tantalum niobium phosphide (TaNb2P3) (I41md) by HSE -> ΔE_f -1.2 eV/atom
Cd3WN4 (I-42m) by GGA-PBEsol -> ΔE_f 0.0 eV/atom
ZrRhPdAl (F-43m) by rev-vdW-DF2 (remark: doubtful: it includes the strain energy of another functional's geometry) -> ΔE_f -0.8 eV/atom
SrNb2Pt2 (I4/mmm) by r²SCAN -> ΔE_f -0.4 eV/atom
Li4CaSb2 (R-3m) by MS-PBEl -> ΔE_f -0.8 eV/atom
InGa3Sb3As (Cm) by r2SCAN+D4 (remark: doubtful: it includes the strain energy of another functional's geometry) -> ΔE_f -0.2 eV/atom
Pt5Rh intermetallic (P4/mmm) by HSE (remark: doubtful: it includes the strain energy of another functional's geometry) -> ΔE_f 0.0 eV/atom
ZrTeSe2S2 (P-1) by rev-vdW-DF2 (remark: doubtful: it includes the strain energy of another functional's geometry) -> ΔE_f -0.8 eV/atom